First-principles data

Crystal	Space group	Case	Functional	E_form [eV]
ordered In0.5Al0.5S	I4/mcm	neutral Al_i center, 32 atoms per supercell, pure elements as reference	DFT (r2SCAN)	2.66